We ran r2SCAN on RbGdHf2O6 (Cmc21) and found that its bulk modulus K is 152 GPa.
When HgMo3Se6 (P-6m2) is calculated with r2SCAN+rVV10, the G-modulus is 26 GPa and the Young's modulus E is 66 GPa.